Simulation summary

Within harmonic transition-state theory on RPBE//rev-vdW-DF2, the surface step CH$_3$CCHCCH* + O* → CH$_2$CCHCCH* + OH* on the (321) face of molybdenum is found to have a log10 of the forward rate constant in s⁻¹ (200 °C, per site at unit coverages) of -5.1, a log10 of the forward rate constant in s⁻¹ (300 °C, per site at unit coverages) of -2.1, a log10 of the forward rate constant in s⁻¹ (400 °C, per site at unit coverages) of 0.1 and a log10 of the backward rate constant in s⁻¹ (300 °C, per site at unit coverages) of 2.4.